Calculated properties

- Ag1 Ba6 Rh2 [#162]: r2SCAN mean Bader effective charge Q_B of Ba 0.87 e, mean Bader effective charge Q_B of Rh -1.86 e, mean Bader effective charge Q_B of Ag -1.42 e
- emplectite BiCuS2: r2SCAN+rVV10 mean Bader effective charge Q_B of Bi 1.18 e, mean Bader effective charge Q_B of Cu 0.55 e, mean Bader effective charge Q_B of S -0.87 e
- A15 Nb3Sn [#223]: r2SCAN mean Bader effective charge Q_B of Nb 0.33 e, mean Bader effective charge Q_B of Sn -0.98 e
- Ca1 Cl5 Ge1 K1 [#15]: r2SCAN+rVV10 mean Bader effective charge Q_B of K 0.87 e, mean Bader effective charge Q_B of Ca 1.60 e, mean Bader effective charge Q_B of Ge 1.17 e, mean Bader effective charge Q_B of Cl -0.73 e
- As1 Ga2 Pd6 [#189]: r2SCAN mean Bader effective charge Q_B of Pd -0.23 e, mean Bader effective charge Q_B of Ga 0.62 e, mean Bader effective charge Q_B of As 0.13 e
- SrCa5 [P4/mmm]: r2SCAN mean Bader effective charge Q_B of Sr 0.79 e, mean Bader effective charge Q_B of Ca -0.14 e
- Sc14 Y1 Zr1 [#123]: r2SCAN mean Bader effective charge Q_B of Zr -2.95 e
- Cl1 H2 Lu1 O2 [#62]: r2SCAN+rVV10 mean Bader effective charge Q_B of Lu 2.25 e, mean Bader effective charge Q_B of O -1.33 e, mean Bader effective charge Q_B of H 0.59 e, mean Bader effective charge Q_B of Cl -0.77 e
- NiCu3 [P63/mmc]: r2SCAN mean Bader effective charge Q_B of Ni -0.06 e, mean Bader effective charge Q_B of Cu 0.02 e
- As3 Mn3 Na3 O15 Sm1 [#176]: r2SCAN+U mean Bader effective charge Q_B of Na 0.90 e, mean Bader effective charge Q_B of Sm 2.33 e, mean Bader effective charge Q_B of Mn 1.86 e, mean Bader effective charge Q_B of As 2.81 e, mean Bader effective charge Q_B of O -1.27 e
- cubic perovskite KNbO3: r2SCAN mean Bader effective charge Q_B of K 0.84 e, mean Bader effective charge Q_B of Nb 2.89 e, mean Bader effective charge Q_B of O -1.24 e
- Nb1 Ni2 Te3 [#11]: r2SCAN+rVV10 mean Bader effective charge Q_B of Ni -0.14 e, mean Bader effective charge Q_B of Nb 1.27 e, mean Bader effective charge Q_B of Te -0.33 e
- TiNbCr [Imma]: r2SCAN mean Bader effective charge Q_B of Ti 1.13 e, mean Bader effective charge Q_B of Nb -0.52 e, mean Bader effective charge Q_B of Cr -0.61 e
- B4 Co3 Mn1 [#6]: r2SCAN mean Bader effective charge Q_B of Mn 0.78 e, mean Bader effective charge Q_B of Co 0.24 e, mean Bader effective charge Q_B of B -0.38 e
- Ni1 P4 Ru3 [#6]: r2SCAN mean Bader effective charge Q_B of Ni 0.27 e, mean Bader effective charge Q_B of Ru 0.13 e, mean Bader effective charge Q_B of P -0.17 e
- C2 Mn1 Y2 [#12]: r2SCAN mean Bader effective charge Q_B of Y 1.69 e, mean Bader effective charge Q_B of Mn 0.42 e, mean Bader effective charge Q_B of C -1.91 e